{"formula": "YPt2Zn4", "sg": "P42/mnm", "xc": "r²SCAN", "width of hyperbolic range [eV]": 0.00, "mean interband ε2 from 800 to 2500 nm": 37}